Computed values

Compound; Space group; measured; Functional; Result
Sn4AuNiSr2; Amm2; -; r2SCAN meta-GGA; "average QTAIM atomic volume of Sr 20.3 Å^3; average QTAIM atomic volume of Ni 18.1 Å^3; average QTAIM atomic volume of Au 28.9 Å^3; average QTAIM atomic volume of Sn 29.9 Å^3"
Sc3MgO; Cm; -; r2SCAN meta-GGA; "unscreened plasma energy of the conduction electrons 1.79 eV; smallest eigenvalue of the unscreened plasma frequency tensor 1.45 eV; lowest volume plasmon energy E_p 9.35 eV; LSPR quality factor −ε′/ε″ (λ = 633 nm) 0.20; fraction of incident sunlight absorbed by an opaque specimen 46 %; luminous transmittance T_lum for a 10 nm thin film 34 %"
Ni2CuGa2; P4/mbm; -; r2SCAN meta-GGA; "bare plasma frequency ω_pl 5.33 eV; rms electron group velocity at E_F 5.74 ×10⁵ m/s; bulk resistivity × electron mean free path 11.2 ×10⁻¹⁶ Ω m²; smallest principal plasma frequency 4.94 eV; maximum Drude plasma frequency 6.03 eV; ρ × λ (best axis) 7.07 ×10⁻¹⁶ Ω m²"
L12 Ni3Ge; -; formation enthalpy = -117 kJ/mol; r2SCAN meta-GGA; formation energy -0.24 eV/atom